Computed values

silver subfluoride (Ag2F), (11-20) surface plane, slab thickness = 4.6 Å by PBE -> average distance from each atom to its closest neighbor 2.440 Å, distance between the top and bottom atomic planes of the slab 3.169 Å, shortest nearest-neighbor distance 2.389 Å
NiPd (space group No. 166), (10-10) surface plane, slab thickness = 4.6 Å by PBEsol -> average distance from each atom to its closest neighbor 2.427 Å, distance between the top and bottom atomic planes of the slab 3.450 Å, shortest nearest-neighbor distance 2.362 Å
WZ AsGa, (11-20) surface plane, slab thickness = 6.1 Å by PBE -> average distance from each atom to its closest neighbor 2.477 Å, distance between the top and bottom atomic planes of the slab 4.506 Å, shortest nearest-neighbor distance 2.454 Å
AlGaNP (space group No. 156), (11-20) surface plane, slab thickness = 6.9 Å by PBEsol -> average distance from each atom to its closest neighbor 1.980 Å, distance between the top and bottom atomic planes of the slab 6.384 Å, shortest nearest-neighbor distance 1.825 Å